Calculations on a gallium–nitrogen divacancy in GaN (charge +3, spin 3/2, about Cs symmetry, nucleus: Ga with 4 N at 1.93 to 1.94 Å, 1.94 Å from the atom with the most spin, mean of 2 alike, the lower in isotropic coupling's size of 2 such) with r²SCAN on HSE06 geometries (remark: a state with opposed spins is lower; the ground state is unsure; the sign means little, as η is near 1) yield a ⁶⁹Ga nuclear quadrupole coupling eQV_zz/h of -8.37 MHz.
Calculations on a defect pair of Al incorporated on the Ga sublattice and an O self-interstitial in ZnGaInO4 [P2/m, No. 10] (Ga and Zn ordered in rows, charge +1, spin 1/2, about Cs symmetry, nucleus: Ga with 5 O at 1.89 to 2.06 Å, 4.28 Å from the atom with the most spin) with DD-PBE0 on HSE06 geometries yield a ⁶⁹Ga nuclear quadrupole coupling eQV_zz/h of 14.2 MHz and a Voronoi atomic spin population ρ of 0.000 electrons.
Calculations on a defect pair of C incorporated on the O sublattice and the H interstitial in monoclinic Ga2O3 (charge 0, spin 1/2, on the O site with 3 Ga at a mean 1.91 Å, about Cs symmetry, nucleus: Ga with 5 O at 1.94 to 2.08 Å and 1 C at 2.09 Å, 2.09 Å from the atom with the most spin, mean of 2 alike) with HSE06 (remark: this charge is never the stable one) yield a ⁶⁹Ga nuclear quadrupole coupling eQV_zz/h of -9.98 MHz, a quadrupolar asymmetry parameter η_Q of 0.87, a Voronoi atomic spin population ρ of 0.054 electrons, a site-projected net spin of s character (PAW sphere) of 0.011 electrons, a p contribution to the site's PAW-sphere spin magnetisation of 0.029 electrons and a d-orbital spin population in the atom's PAW sphere of 0.018 electrons.